Computed values

HSE06 hybrid DFT gives a Pb-on-Hf substitution (Pb_Hf) in ferroelectric orthorhombic HfO2 (12.5% Pb) a calculated widest gap near the Fermi level of 4.010 eV and a calculated gap between filled and empty levels of 4.010 eV. Experimentally, HfO2 (phase not stated) has a band gap of 5.6 eV (approximate, gate dielectric).